First-principles data

[HSE06] tetragonal Sc3Ga2N5 (I-4m2), -3.6% biaxial strain in the (001) plane, other dimensions held: computed smallest direct gap = 3.044 eV
[r2SCAN] tetragonal Mn2PdAuSb2 (P-4m2): net moment = 1.5 μB per atom
[r2SCAN] orthorhombic La4NiPdN4 (Cmmm): volume = 17 Å³ per atom
[r2SCAN] rhombohedral LiLa2FeO6 (R-3), -1.5% uniaxial strain along [0001] (remark: not the ground state): hole mass (harmonic mean over directions) = 1.325 m_e, largest spin moment on one atom = 2.454 μB, energy relative to the unstrained cell = 1.816 meV/atom, uniaxial stress, positive in tension = -3.467 GPa
[optB88-vdW] InPd6Te (P4/mmm), +1% uniaxial strain along [110]: density of states within about 0.2 eV of the Fermi level = 0.613 states/eV per atom, energy relative to the unstrained cell = 0.482 meV/atom, uniaxial stress, positive in tension = 0.948 GPa
[PET-OMat-S+D3(BJ) (machine-learned potential)] monoclinic CH7P7O4 (Pc), at 1.5 GPa: volume = 13 Å³ per atom
[HSE06] monoclinic CdZrSi2O7 (C2): density = 4.540 g/cm³, mean distance to the nearest neighbour = 1.719 Å, lattice constant a = 6.812 Å, lattice constant b = 8.639 Å, lattice constant c = 4.738 Å, β of the conventional cell = 102.8 °
[PBEsol] Y4SeS3 (Cmmm): energy of formation = -2.1 eV per atom
[EAM (force field)] FePtPd3Cu3 (Pmm2): shear modulus (Hill average) = 47.76 GPa, Young's modulus (Hill average) = 129.2 GPa, Poisson's ratio (Hill average) = 0.352, longitudinal speed of sound in a polycrystal = 4.188 km/s, transverse speed of sound in a polycrystal = 2.002 km/s, elastic Debye temperature = 283.2 K
[HSE06] tetragonal Zr2PtNi3Si4 (P-4m2): density of states within about 0.2 eV of the Fermi level = 0.286 states/eV per atom, shear modulus (Hill average) = 77.68 GPa, Young's modulus (Hill average) = 205.3 GPa, elastic constant C11 = 293.9 GPa, elastic constant C12 = 116.5 GPa, elastic constant C13 = 150.7 GPa
[PBEsol+DMFT] TiTaFeNi (F-43m): largest lasting moment of a d shell in the paramagnet = 0.447 μB, largest instantaneous moment of a d shell = 1.781 μB, mass enhancement of the quasiparticles = 1.402
[r²SCAN+rVV10] C8H4Cr2S8P2 (Cmce): volume = 20 Å³ per atom
[HSE06] cubic Cs2NaSbF6 (Fm-3m): onset of strong absorption (10 per μm) = 5.617 eV, reflectance at 589 nm = 5.064 %, refractive index at 589 nm = 1.581, extinction coefficient at 589 nm = 0.000, refractive index at 193 nm = 0.559, extinction coefficient at 193 nm = 1.443
[r2SCAN] tetragonal CoAl5 (P4/mmm), on the lattice of AgAl5: elastic constant C33 = 113.4 GPa, elastic constant C44 = 13.58 GPa, Poisson's ratio (Hill average) = 0.290, longitudinal speed of sound in a polycrystal = 5.636 km/s, transverse speed of sound in a polycrystal = 3.063 km/s, elastic Debye temperature = 402.7 K
[PBEsol] tetragonal Pb2Lu2O5 (P4/mmm), on the lattice of Ba2Lu2O5: elastic constant C44 = 22.22 GPa
[BEEF-vdW] orthorhombic TaFe2B4 (Immm): net moment = 0.3 μB per atom